Computed values

Q: What does DFT-LDA give for ZnGeBr6 in R3 (remark: doubtful: it includes the strain energy of another functional's geometry)?
A: The formation enthalpy is -0.9 eV per atom.

Task: estimate the vdW-DF2 result for Cl substituting for O (site 1 of 5) in Y2GeSiO7 in Cm (1 in 21).
Answer: M_tot per cell 1 μB and largest local spin magnetic moment μ_spin 0.385 μB

Task: estimate the DFT-LDA result for hcp elemental cadmium (10-11) (9.5 Å thick) (remark: doubtful: it includes the strain energy of another functional's geometry).
Answer: surface energy σ 0.6 J m-2
Experimentally, Cd (phase not stated) has a mean surface energy of 0.675 J/m² (563 to 573 K).

Task: estimate the GGA-PBEsol result for α-HGaO2 (010) (7.4 Å thick).
Answer: electron affinity 4.1 eV

Task: estimate the revPBE result for the (001) surface of Fe-Co compound Fe4Co in C2/c (8.8 Å thick) (remark: doubtful: it includes the strain energy of another functional's geometry).
Answer: surface energy σ 3.6 J m-2

Task: estimate the GGA-PBEsol result for ordered Ga0.75Al0.25N (11-20) in P3m1 (8.0 Å thick).
Answer: IP 5.7 eV

Q: What does GGA-PBEsol give for a S atom occupying a Sb lattice site in calcium zinc antimonide CaZn2Sb2 in P-3m1 (sublattice concentration 1/12)?
A: The energy of substitution is -0.6 eV.

Task: estimate the GGA-PBEsol result for ThCr2Si2-type BaRh2As2 (101) (3.8 Å thick).
Answer: DOS within ~0.2 eV of E_F 1.133 states/eV per atom

Q: What does rev-vdW-DF2 give for a two-dimensional crystal of GeBiSbTe4 in P2/m (thickness 1 layer)?
A: The formation enthalpy is -0.1 eV per atom.

Task: estimate the GGA-PBE result for O substituting for N (site 4 of 6) in In4GaAlN6 in P3m1 (1 in 18) (remark: doubtful: it includes the strain energy of another functional's geometry).
Answer: energy of substitution -2.1 eV

Task: estimate the GGA-PBE result for a neutral Pt vacancy in PtAgCu3 in R3m (35-atom cell).
Answer: average outward displacement of the defect's nearest neighbors -0.047 Å and maximum host-atom displacement 0.070 Å

Q: What does GGA-PBE give for the (100) surface of lead tin selenide PbSnSe2 in P4/nmm (8.7 Å thick)?
A: The surface energy σ is 0.2 J m-2.